{"formula": "reaction Ni(iPr-amd)2(g) + SiH3Cl(g) → NiSi(s) + 2 CH3CH(CH3)NCHCH3(g) + 4/3 CH3CCH(g) + 2 HCN(g) + 10/3 H2(g) + HCl(g)", "case": "iPr-amd: N,N'-diisopropylacetamidinate", "xc": "ωB97M-V with measured sublimation enthalpies and rev-vdW-DF2's formation energy of the solid", "remark": "this method missed its lab check", "heat of reaction at 298 K (ΔH) [eV]": 5.41}
{"formula": "the reaction Ti(N(CH3)2)4(g) + 6 SiH2I2(g) → TiSi2(s) + 4 SiHI3(g) + 4 CH3NCH2(g) + 6 H2(g)", "xc": "CCSD(T) with measured sublimation enthalpies and rev-vdW-DF2's formation energy of the solid", "heat of reaction at 298 K (ΔH) [eV]": 3.70}
{"formula": "the reaction TiI4(g) + 2 SiH3N(CH3)2(g) → TiSi(s) + SiI4(g) + 2 HN(CH3)2(g) + 2 H2(g)", "xc": "CCSD(T) with measured sublimation enthalpies and rev-vdW-DF2's formation energy of the solid", "heat of reaction at 298 K (ΔH) [eV]": 0.34}
{"formula": "reaction Mo(N(CH3)2)4(g) + 16 H2O(g) → Mo(s) + 8 CO2(g) + 28 H2(g) + 2 N2(g)", "xc": "CCSD(T) with measured sublimation enthalpies", "heat of reaction at 298 K (ΔH) [eV]": 6.67}
{"formula": "reaction Ni(acac)2(g) + CH3OH(g) → Ni(s) + 2 Hacac(g) + HCHO(g)", "case": "Hacac: acetylacetone (enol), acac: acetylacetonate", "xc": "ωB97M(2) with measured sublimation enthalpies", "remark": "the same calculation in ωB97M-V missed its lab check", "heat of reaction at 298 K (ΔH) [eV]": 1.07}
{"formula": "the reaction Ir(hfac)(CO)2(g) + 1/2 Si2H6(g) → Ir(s) + SiH3OC(CF3)(CHC(CF3)(O))(g) + 2 CO(g)", "case": "hfac: hexafluoroacetylacetonate", "xc": "ωB97M-V with measured sublimation enthalpies", "remark": "this method missed its lab check", "heat of reaction at 298 K (ΔH) [eV]": -0.03}
{"formula": "the reaction Rh(acac)(CO)2(g) + 9/2 chd(g) → Rh(s) + 9/2 C6H6(g) + 4 CO(g) + 2 H2(g) + 3 CH4(g)", "case": "acac: acetylacetonate, chd: 1,3-cyclohexadiene", "xc": "ωB97M-V with measured sublimation enthalpies", "remark": "this method missed its lab check", "heat of reaction at 298 K (ΔH) [eV]": -1.69}
{"formula": "reaction WO2Cl2(g) + 3/2 Si2H6(g) → W(s) + SiCl2(g) + 2 SiO(g) + 9/2 H2(g)", "xc": "ωB97M-V with measured sublimation enthalpies", "remark": "this method missed its lab check", "heat of reaction at 298 K (ΔH) [eV]": 1.88}
{"formula": "overall reaction 5 Ti[N(CH3)2]4(g) + 12 SiHCl3(g) → Ti5Si3(s) + 9 SiCl4(g) + 20 CH3NCH2(g) + 16 H2(g)", "xc": "CCSD(T) with measured sublimation enthalpies and rev-vdW-DF2's formation energy of the solid", "heat of reaction at 298 K (ΔH) [eV]": 23.26}
{"formula": "reaction Ni(CH2CHCH2)Cp(g) + 5 AlH3(N(CH3)3)(g) → NiAl3(s) + AlH2(CH2CHCH2)(g) + AlCp(g) + 5 N(CH3)3(g) + 13/2 H2(g)", "xc": "CCSD(T) with measured sublimation enthalpies and rev-vdW-DF2's formation energy of the solid", "heat of reaction at 298 K (ΔH) [eV]": 0.45}
{"formula": "deposition of WSi2(s) from W(CO)6(g) and 2 SiH3N(CH3)2(g), releasing 2 HN(CH3)2(g), 6 CO(g) and 2 H2(g)", "xc": "CCSD(T) with measured sublimation enthalpies and rev-vdW-DF2's formation energy of the solid", "heat of reaction at 298 K (ΔH) [eV]": 1.90}
{"formula": "the reaction MoH2Cp2(g) + 2 SiHCl3(g) + 3 H2(g) → MoSi2(s) + CpH(g) + 3/2 C2H4(g) + C2H2(g) + 6 HCl(g)", "xc": "CCSD(T) with measured sublimation enthalpies and rev-vdW-DF2's formation energy of the solid", "heat of reaction at 298 K (ΔH) [eV]": 4.52}
{"formula": "reaction Pt(CH3)2(cod)(g) + 2 HCHO(g) → Pt(s) + 5 C2H2(g) + 2 CO(g) + 6 H2(g)", "case": "cod: 1,5-cyclooctadiene", "xc": "CCSD(T) with measured sublimation enthalpies", "heat of reaction at 298 K (ΔH) [eV]": 10.55}
{"formula": "reaction 3/2 [RhCl3]2(g) + 7/2 Si2H6(g) → Rh3Si4(s) + 3 SiHCl3(g) + 9 H2(g)", "xc": "CCSD(T) with measured sublimation enthalpies and rev-vdW-DF2's formation energy of the solid", "heat of reaction at 298 K (ΔH) [eV]": -21.27}
{"formula": "the reaction Cu(P(CH3)3)Cp(g) + 25/4 O2(g) → Cu(s) + P(CH3)3(g) + 5 CO2(g) + 5/2 H2O(g)", "xc": "CCSD(T) with measured sublimation enthalpies", "heat of reaction at 298 K (ΔH) [eV]": -27.66}
{"formula": "the reaction 2 Ni(iPr-amd)2(g) + 5 Al(CH3)3(g) → Ni2Al3(s) + 2 Al(iPr-amd)(CH3)2(g) + 2 CH3CHCH2(g) + 2 CH3CCH(g) + 2 CH3CN(g) + 2 CH2NH(g) + 4 C2H2(g) + 23/2 H2(g) + CH4(g)", "case": "iPr-amd: N,N'-diisopropylacetamidinate", "xc": "ωB97M(2) with measured sublimation enthalpies and rev-vdW-DF2's formation energy of the solid", "remark": "the same calculation in ωB97M-V missed its lab check", "heat of reaction at 298 K (ΔH) [eV]": 13.26}
{"formula": "reaction 3 MoO2Br2(g) + 7 SiCl4(g) + 11 H2(g) → Mo3Si(s) + 6 SiBrCl3(g) + 10 HCl(g) + 6 H2O(g)", "xc": "ωB97M(2) with measured sublimation enthalpies and rev-vdW-DF2's formation energy of the solid", "remark": "the same calculation in ωB97M-V missed its lab check", "heat of reaction at 298 K (ΔH) [eV]": 1.94}
{"formula": "reaction Co(CH2CHCH2)(CO)3(g) + 3/2 HCHO(g) → Co(s) + 3/2 C2H2(g) + 9/2 CO(g) + 5/2 H2(g)", "xc": "ωB97M-V with measured sublimation enthalpies", "remark": "this method missed its lab check", "heat of reaction at 298 K (ΔH) [eV]": 3.12}
{"formula": "the reaction 5 Ni(CH2CHCH2)Cp(g) + 8 AlCl3(g) + 29/2 H2(g) → Ni5Al3(s) + 5 AlCp(g) + 5 C2H2(g) + 5 CH4(g) + 24 HCl(g)", "xc": "ωB97M(2) with measured sublimation enthalpies and rev-vdW-DF2's formation energy of the solid", "remark": "the same calculation in ωB97M-V missed its lab check", "heat of reaction at 298 K (ΔH) [eV]": 32.56}
{"formula": "reaction NiCp(NO)(g) + 5/2 [AlH(CH3)2]2(g) → NiAl(s) + AlCp(g) + 3 Al(CH3)3(g) + HCHO(g) + 3 H2(g) + 1/2 N2(g)", "xc": "CCSD(T) with measured sublimation enthalpies and rev-vdW-DF2's formation energy of the solid", "heat of reaction at 298 K (ΔH) [eV]": -0.07}